[LAK] Al1 Hf3 N1 (No. 63), r2SCAN-optimized geometry with lattice parameters a < c < b: ballistic conductance per area (across the (111) plane) = 0.678 ×10¹⁵ S/m²
[DFT-r2SCAN] amorphous In-Ga-Zn oxide (In:Ga:Zn = 4:2:3), O atom (bonded to 1 In, 1 Ga and 1 Zn; 2.92 Å from the defect) at interstitial H (charge +1; as a hydroxyl; nearest metals Zn at 2.3 Å, Zn at 2.4 Å, In at 2.7 Å, In at 2.8 Å and Ga at 2.9 Å) (remark: such values missed their lab check; a learned potential made the glass; the structure isn't a minimum in HSE06; includes a lasting rearrangement of the glass): quadrupole coupling C_Q of ¹⁷O = 5.31 MHz, field-gradient asymmetry η = 0.52
[rev-vdW-DF2//r2SCAN+rVV10] bare Pt(111), reaction Ru(tmm)(CO)3 → Ru(tmm)(CO)2* + CO* (Ru(tmm)(CO)3 = tricarbonyl(trimethylenemethane)ruthenium) at a full inhibitor layer of ethanol (bound by EtOH → C2H5O* + ½ H2; 4.2 per nm²), 1.67 nm² cell (remark: not checked against measurements; the reference layer relaxed to a lower form; the top may be a constrained point on the way into the layer): transition-state energy (relative to the separated reactants) = 1.94 eV, shift of the transition-state energy by the inhibitor (inhibited less uninhibited surface, each at its best site) = 4.93 eV
[r2SCAN + Landauer transport] P substituting for Ni at the Σ5 (210)[001] symmetric tilt grain boundary in CsCl-type NiAl, 5.45 solute atoms per nm² (remark: this method missed its lab check on pure metals' clean boundaries; the solute changed the boundary's structure; may not be converged): specific resistance added to the clean boundary's = 0.83 fΩ m², specific resistance = 1.65 fΩ m², mean electron reflection probability = 62.6 %, Landauer conductance per area = 0.3800 ×10¹⁵ S/m²
[harmonic transition-state theory on rev-vdW-DF2] dissociation of adsorbed SiHF3 into adsorbed SiHF2 and F on Ir(111) (remark: this method missed its lab check on barriers; it probably has a faster way to split): log10 of the forward rate constant in s⁻¹ (200 °C) = 1.2, log10 of the forward rate constant in s⁻¹ (300 °C) = 3.0, log10 of the forward rate constant in s⁻¹ (400 °C) = 4.3, log10 of the backward rate constant in s⁻¹ (300 °C, per site at unit coverages) = 9.1, log10 of the reaction probability per collision from the gas (300 °C) = -10.5
[PBEsol ΔSCF on r2SCAN+rVV10 geometries] Si(111), with one H on each top Si atom, F atom (in HF, which has no bond to the surface; bonded to H; donating an H bond to F) of reacted XeF2 (split into Xe (with no bond to the surface), F (on Si) and HF (with H from the slab, with no bond to the surface)), coverage 0.87 per nm² (remark: its lab check passed, but had no case like this; other products may be lower): core-level F 1s binding energy (from the vacuum level of the adsorbate-free surface, calibrated to one measured line) = 691.11 eV
[HSE06 on r2SCAN geometries] amorphous multicomponent oxide with In, Ga and Zn cations in a mole ratio of 1:3:6, O atom (bonded to 1 Ga and 3 Zn; 2.90 Å from the defect) at interstitial H (charge +1; as a hydroxyl; nearest metals Zn at 2.4 Å, Ga at 2.4 Å, Ga at 2.5 Å, Ga at 2.5 Å and Zn at 2.6 Å) (remark: such values missed their lab check; a learned potential made the glass; includes a lasting rearrangement of the glass): quadrupole coupling C_Q of ¹⁷O = 1.83 MHz
[RPBE-D3//r2SCAN+rVV10] C2H6 adsorbed on bare GaN(10-10), coverage 1.01 per nm², intact (remark: not checked against measurements): adsorption energy (negative if bound) = -0.33 eV
[PBEsol (partly with r2SCAN force constants) + T-matrix and Boltzmann transport] zincite (ZnO), molybdenum atom occupying a zinc lattice site (MoZn), +4 charge state, 1 × 10²⁰ defects per cm³, excluding scattering by free carriers, isotropic average (remark: the same calculation in r2SCAN missed its lab check on dopants that give free carriers; the defect's scattering is probably a little low; the change in the bonds probably reaches beyond the atoms calculated; rough, as a distortion around the defect is nearly unstable): lattice thermal conductivity at 200 K = 22.4 W/(m K), lattice thermal conductivity at 400 K = 13.7 W/(m K), lattice thermal conductivity at 600 K = 9.94 W/(m K)
[harmonic transition-state theory on RPBE//rev-vdW-DF2] dissociation of adsorbed AlH2Br into adsorbed AlHBr and H on Mo(110): log10 of the forward rate constant in s⁻¹ (200 °C) = 12.3, log10 of the forward rate constant in s⁻¹ (300 °C) = 12.5, log10 of the forward rate constant in s⁻¹ (400 °C) = 12.7, log10 of the reaction probability per collision from the gas (300 °C) = 0.0
[ωB97M-V/C-PCM//B3LYP-D4] reaction HF + Si(NH2)3(N(SiH3)2) → SiF(NH2)3 + SiH3(NHSiH3) in aqueous solution, un-ionized molecules at 1 M in pure water, without explicit solvation (remark: checked against only a few measurements): Gibbs energy of reaction at 25 °C = -86.5 kJ/mol
[HSE06 (relaxed in HSE06)] O-vacancy defect in a-InGaZnO4 cooled at 3 K ps⁻¹, number of atoms: 168, sample index: 5, Fermi level: CBM, reference: ½O2 (remark: a learned potential made the glass; not checked against measurements): lowest formation energy plus long-range migration barrier (charge +2) = 3.81 eV
[scalar-relativistic r2SCAN] Ni + Ge system (two neutral atoms in free space), lowest state identified, spin-unrestricted SCF: net number of unpaired spins (1.3 Å apart) = 2, net number of unpaired spins (1.4 Å apart) = 0.00, net number of unpaired spins (1.5 Å apart) = 0.00, net number of unpaired spins (1.6 Å apart) = 0.00, net number of unpaired spins (1.8 Å apart) = 0.00
[DFT-HSE06] hexagonal La2O3, nitrogen atom occupying an oxygen lattice site (NO), lowest-energy configuration for each charge state (remark: not checked against measurements): change in formation energy at a hydrostatic volume change of -1.5% (charge -1, Fermi level at the valence band top) = 32 meV, change in formation energy at a hydrostatic volume change of +1.5% (charge -1, Fermi level at the valence band top) = -37 meV, change in formation energy at -2% biaxial strain in the (001) plane (charge -1, Fermi level at the valence band top) = 90 meV, change in formation energy at +2% biaxial strain in the (001) plane (charge -1, Fermi level at the valence band top) = -212 meV, change in formation energy at -1% strain under uniaxial stress along [100] (charge -1, Fermi level at the valence band top) = -23 meV, change in formation energy at +1% strain under uniaxial stress along [100] (charge -1, Fermi level at the valence band top) = -27 meV
[DFT-r2SCAN] an O vacancy holding one H in amorphous In-Ga-Zn oxide (In:Ga:Zn = 2:1:1) (remark: a learned potential made the glass; not checked against measurements): standard deviation over sites of the lowest single-hop barrier (charge +1, from H on metal to a hydroxyl) = 0.25 eV, standard deviation over sites of the lowest single-hop barrier (charge +1, H moves among the metals) = 0.53 eV
[rev-vdW-DF2//r2SCAN+rVV10] AlN(10-10), with one OH on each top Al and one H on each top N, after adsorbing 6.5 HF per nm², removal of one surface atom as AlF3(g), 0.93 nm² slab cell (remark: not checked against measurements; a rebuilt layer, which a real surface needn't reach; an upper bound; the starting surface has a lower form): removal energy (at the easiest site found, with any ligands taken from the surface) = 3.52 eV
[LAK ΔSCF on r2SCAN geometries] amorphous multicomponent oxide with In, Ga and Zn cations in a mole ratio of 3:1:1, O atom (neighbours Ga at 1.86 Å (which has 4 O), In at 2.12 Å (5 O), In at 2.37 Å (6 O); 2.2 Å from the defect) at an O vacancy (charge +2; the missing O was bonded to 2 In and 1 Ga; nearest metals Ga at 1.9 Å, In at 2.2 Å, In at 2.2 Å, In at 3.4 Å and In at 3.8 Å) (remark: not checked against measurements; a learned potential made the glass; includes a lasting rearrangement of the glass; without the cell's charged background, about 0.2 eV higher per unit of positive charge): core-level O 1s binding-energy shift (relative to its element's mean in the defect-free film) = 0.14 eV
[rev-vdW-DF2] adsorbate-free Cu(100) surface, ordered monolayer of the phosphonic acid C12H27O3P (R-PO(OH)2 → RPO3* + H2, R = dodecyl), 4.51 molecules/nm², 2 per cell (remark: this kind of calculation missed its lab check; such tilts were far too large): mean tilt of the tails from the surface normal = 35 degrees
[DFT-r2SCAN] As dangling-bond defect (two As–Ga back bonds, one As–Al) in the interfacial region of Al2O3 on As-terminated GaAs(001), 1.0 Å into the GaAs from interface 2, the lower As-terminated (001) face of GaAs against Al2O3, total charge 0, reaction: As• + H2O → As-OH + H (remark: one path at one site in one model; the released atom ends up bonded, not free; an end point may not be fully relaxed; more than one step, with one saddle converged; the path dips below its start; the reactants have a lower arrangement; not checked against measurements): forward barrier = 1.08 eV
[r2SCAN on r2SCAN+rVV10 geometries] bare Rh(111) slab, N atom (bonded to 3 F, and to Rh of the surface) of intact adsorbed NF3, at a coverage of 1.01/nm² (remark: at best metastable, as a reacted form is lower): Bader charge of N (ground state) = 0.72 e, Bader charge of N (with the core hole, counting its charge) = 0.30 e, adsorbate's gain of Bader electrons with the core hole (which overstates the charge transfer) = 1.06
[HSE06 on r2SCAN+rVV10 geometries] 5-layer stack of WSe2 in AbA BcB CaC AcA CaC stacking, stacking notation starts at the bottom, capitals mark anions (remark: not checked against measurements): conduction band minimum relative to the vacuum above (at 0.53 of the way from Γ to K) = -3.633 eV, share of the conduction band minimum on layer 1 from the bottom = 13 %, share of the conduction band minimum on layer 2 from the bottom = 26 %, share of the conduction band minimum on layer 3 from the bottom = 29 %, share of the conduction band minimum on layer 4 from the bottom = 24 %, share of the conduction band minimum on layer 5 from the bottom = 9 %
[ωB97M-V//PBE0-D3(BJ)] gas-phase reaction ZrCl3 → ZrCl2 + Cl (remark: not checked against measurements; a ground state's spin is unsure): bond dissociation enthalpy at 298 K = 513.1 kJ/mol, Gibbs energy of reaction at 298 K and 1 bar = 473 kJ/mol, Gibbs energy of reaction at 500 K and 1 bar = 445 kJ/mol, Gibbs energy of reaction at 700 K and 1 bar = 417 kJ/mol
[HSE06-D3(BJ)] α-cristobalite SiO2(101) with 4.9 NH2 per nm², band of the wag of NH2 bonded to Si (mixed with the Si-N stretch of NH2 bonded to Si; 2 modes per cell) at the reacting site after the step N-H* + HfCl4 → N-HfCl3* + HCl, 1.6 nm² cell (remark: such values missed their lab check in r2SCAN+rVV10; one of several forms of this termination; the product may have lower forms; less sure, as it couples to atoms that were held): harmonic wavenumber (intensity-weighted mean) = 613 cm-1
[DFT-r2SCAN] amorphous multicomponent oxide with In, Ga and Zn cations in a mole ratio of 3:1:2, O atom (bonded to 2 In and 2 Zn; 2.85 Å from the defect) at interstitial H (charge -1; as H on metal; nearest metals Zn at 1.7 Å, In at 1.9 Å, In at 2.8 Å, Zn at 3.0 Å and Zn at 3.2 Å) (remark: not checked against measurements; a learned potential made the glass; usually not the lowest form at this charge; includes a lasting rearrangement of the glass; without the cell's charged background, about 0.2 eV higher per unit of positive charge; with the core hole its sign may differ): initial-state O 1s binding-energy shift (relative to its element's mean in the defect-free film) = 0.27 eV, initial-state O 1s binding-energy shift (relative to the same atom without the defect) = -0.24 eV